compound; symmetry; system; method; remark; result
bare Ge(100) in the p(2×2) buckled-dimer reconstruction; -; "surface Ge atom (bonded to 3 Ge, and to C and Al of the adsorbate; 0.4 Å below the adsorbate-free surface's top heavy atom) beside intact adsorbed AlMe3, areal coverage of 0.78 per square nanometer"; r²SCAN on r²SCAN+rVV10 geometries; at best metastable, as a reacted form is lower; "ground-state Bader charge of Ge 0.19 e; final-state partial charge on Ge from Bader analysis, including the charge of the core hole -0.08 e"
Ge–Ge bond-breaking reaction of N(CH3)4⁺/OH⁻ with GeH2(OH)-GeH3, a cluster model for germanium, in water; -; associative mechanism, 3 additional explicit waters, preformed etchant complex at 1 mol/L; LC-ωPBE-D3(BJ)/SMD//B3LYP-D4; "this method missed its lab check; the change with temperature is unreliable; ωB97M-V's barriers for Ge and SiGe are far above those from measured etch rates"; base-10 logarithm of the per-bond Eyring rate in s⁻¹ at 80 °C and a pre-associated etchant concentration of 1 mol L⁻¹ 0.0
fluorinated monoclinic HfO2(-111), with 18.3 F per nm²; -; one impact of a neutral 25 eV Br atom, incident along the normal, on a line that passes 1.14 Å from F 1.0 Å above the top and 1.30 Å from Hf 0.5 Å below the top, slab at 0 K, depths below the host's highest atom, negative above it; r²SCAN molecular dynamics; one trajectory, not a mean; "potential energy change at 52.5 fs 11.48 eV; potential energy change at 60.7 fs 10.57 eV; potential energy change at 120.3 fs 14.50 eV; potential energy change at 182.3 fs 12.20 eV; potential energy change at 215.3 fs 11.29 eV; potential energy change at 281.3 fs 9.07 eV"
Si0.5Ge0.5(100)-(2×1), with one H on each dimer atom; -; reaction Si-H* + SiCl4 → Si-SiCl3* + HCl (ligand exchange on a hydrogen-ended surface), 1.22 nm² cell; transition-state theory on ωB97M-V//r²SCAN+rVV10 with a CCSD(T) cluster correction; "not checked against measurements; one random arrangement of the alloy"; "base-10 logarithm of the per-site rate (s⁻¹, per free site) of barrier crossing from the gas at 1 Torr and 100 °C -22.5; base-10 logarithm of the per-site rate (s⁻¹, per free site) of barrier crossing from the gas at 1 Torr and 200 °C -17.3; base-10 logarithm of the per-site rate (s⁻¹, per free site) of barrier crossing from the gas at 1 Torr and 300 °C -13.8; base-10 logarithm of the per-site rate (s⁻¹, per free site) of barrier crossing from the gas at 1 Torr and 400 °C -11.4; log10 k (s⁻¹) for barrier crossing from the adsorbed state, 100 °C -16.0; log10 k (s⁻¹) for barrier crossing from the adsorbed state, 200 °C -9.9"
cubic InAl3P4; P-43m, cubic; silver interstitial, ordered alloy; HSE06; "a lower state may be missing; a charge may not be stable; this method missed its lab check"; lowest stable charge state -1 e
reaction Al(CH3)3* → Al(CH3)2* + CH3* on Al/Ni-terminated NiAl(110) precovered with 1.2 dmap per nm²; -; 1.64 nm² cell, dmap: 1-dimethylamino-2-propoxide; optB88-vdW//rev-vdW-DF2; "the same calculation in rev-vdW-DF2 missed its lab check on clean surfaces' barriers; the layer rearranges into a lower form than its reference; counts from the reactant's rearranged layer; the top may be too high, as its layer is in a higher form than the reactant's; the search may have missed a lower arrangement of the layer"; forward barrier E_a,fwd, referenced to the adsorbed reactant 0.58 eV
C; Fd-3m; As on C's site next to interstitial C, charge -1, Cs symmetry, further mode above the host's phonon bands: the 2nd highest of 3 calculated, largest on a C with 4 C as neighbours; r2SCAN; the defect has a further local mode, which wasn't calculated; ω_harm 1435 cm-1
hexagonal Ge3N4; P6_3/m, hexagonal; β-Si3N4 structure, uniaxial tensile stress along [2-1-10]; r2SCAN; -; "volume change at 15% tensile strain 6.2 %; volume change at 17.5% tensile strain 7.3 %; volume change at 18.8% tensile strain 7.7 %; volume change at 19.4% tensile strain 7.7 %"